Within HISS, Se<sub>Si</sub> in zinc-blende Si<sub>0.5</sub>Ge<sub>0.5</sub> (ordered-alloy cell, N↑ − N↓ equivalent to 1 μB with defect charge +1 and 0 μB with defect charge 0) (remark: such values missed their lab check) is found to have a vertical emission energy if radiative (electron capture at charge +1) of 0.28 eV, a vertical photoionization energy (electron release from charge 0) of 0.33 eV, a vertical emission energy if radiative (hole capture at charge 0) of 1.02 eV and a vertical photoionization energy (hole release from charge +1) of 1.07 eV.
The As<sub>Si</sub>–C<sub>i</sub> complex in diamond cubic silicon (Fd-3m) (total magnetic moment 0 μB for q = +1 and 1 μB for q = 0, metastable configuration at q = 0) was studied in DD-r2SCAN (remark: such values missed their lab check), where its vertical emission energy if radiative (electron capture at charge +1) equals 0.41 eV, its vertical photoionization energy (electron release from charge 0) equals 0.62 eV, its vertical emission energy if radiative (hole capture at charge 0) equals 0.53 eV and its vertical photoionization energy (hole release from charge +1) equals 0.74 eV.
Within DD-r2SCAN, Hg<sub>Hf</sub> in monoclinic hafnium dioxide (P2<sub>1</sub>/c) (spin magnetic moments of 1 and 0 μB in charge states -1 and -2, respectively) (remark: the host also self-traps holes; such values missed their lab check) is found to have a vertical emission energy if radiative (hole capture at charge -2) of 0.97 eV and a vertical photoionization energy (hole release from charge -1) of 2.80 eV.
Within HSE, Pt<sub>Si</sub> in 4H-silicon carbide (hexagonal Si site, spin moment 2 μB in charge state 0 and 3 μB in charge state -1) (remark: the spin is unsure; such energies were too low in their lab check) is found to have a vertical emission energy if radiative (electron capture at charge 0) of 1.13 eV, a vertical photoionization energy (electron release from charge -1) of 1.73 eV, a vertical emission energy if radiative (hole capture at charge -1) of 1.41 eV and a vertical photoionization energy (hole release from charge 0) of 2.01 eV.
F<sub>O</sub> in quartz (silicon dioxide) (P3<sub>2</sub>21) (total magnetic moment 1 μB for q = 0 and 0 μB for q = -1, metastable configuration at q = 0) was studied in HISS (remark: one charge is never the lowest (negative U); it has rearranged away from the named sites; such values missed their lab check), where its vertical emission energy if radiative (electron capture at charge 0) equals 0.27 eV, its vertical photoionization energy (electron release from charge -1) equals 6.56 eV, its vertical emission energy if radiative (hole capture at charge -1) equals 2.41 eV and its vertical photoionization energy (hole release from charge 0) equals 8.71 eV.
Within r²SCAN, Ir<sub>i</sub> in beta-silicon nitride (spin magnetic moments of 1 and 0 μB in charge states 0 and -1, respectively) (remark: such energies were too low in their lab check) is found to have a vertical emission energy if radiative (electron capture at charge 0) of 1.05 eV, a vertical photoionization energy (electron release from charge -1) of 3.87 eV, a vertical emission energy if radiative (hole capture at charge -1) of 1.12 eV and a vertical photoionization energy (hole release from charge 0) of 3.94 eV.
V<sub>Ga</sub> in hexagonal gallium(III) nitride (total magnetic moment 0 μB for q = +1 and 1 μB for q = 0, metastable configuration at q = 0) was studied in HISS (remark: the spin is unsure; may be a broken-symmetry spin state; such values missed their lab check), where its vertical emission energy if radiative (electron capture at charge +1) equals 2.06 eV, its vertical photoionization energy (electron release from charge 0) equals 3.51 eV, its vertical emission energy if radiative (hole capture at charge 0) equals 0.55 eV and its vertical photoionization energy (hole release from charge +1) equals 2.00 eV.
Within r²SCAN, Os<sub>Zr</sub> in m-zirconium oxide (spin magnetic moments of 2 and 3 μB in charge states +2 and +1, respectively) (remark: a lower electronic state was found; such energies were too low in their lab check) is found to have a vertical emission energy if radiative (electron capture at charge +2) of 1.67 eV.
Within HISS, Au<sub>Ga</sub> in zinc-blende gallium(III) phosphide (F-43m) (spin magnetic moments of 3 and 2 μB in charge states +1 and 0, respectively) (remark: the spin is unsure; such values missed their lab check) is found to have a vertical emission energy if radiative (electron capture at charge +1) of 2.20 eV and a vertical photoionization energy (hole release from charge +1) of 0.34 eV.
Within HISS, a vacancy of O in hexagonal La2O3 (P-3m1) (on the O site with 4 La neighbours at a mean 2.39 Å, net spin 0 μB at charge +2 and 1 μB at charge +1, in a metastable form at charge +1) (remark: the host also self-traps holes; such values missed their lab check) is found to have a vertical emission energy if radiative (hole capture at charge +1) of 3.18 eV and a vertical photoionization energy (hole release from charge +2) of 5.51 eV.
As<sub>O</sub> in beta-gallia (C2/m) (O site type: 3 × Ga at mean 1.91 Å, spin polarization 1 μB at q = 0 and 0 μB at q = -1) was studied in DD-r2SCAN (remark: one charge is never the lowest (negative U); such values missed their lab check), where its vertical emission energy if radiative (electron capture at charge 0) equals 0.69 eV and its vertical photoionization energy (electron release from charge -1) equals 2.98 eV.
Within HSE, Co on Hf's site in HfZrO4 (Pc) (net spin 4 μB at charge -1 and 3 μB at charge -2) (remark: the host also self-traps holes; such energies were too low in their lab check) is found to have a vertical emission energy if radiative (hole capture at charge -2) of 0.99 eV and a vertical photoionization energy (hole release from charge -1) of 3.14 eV.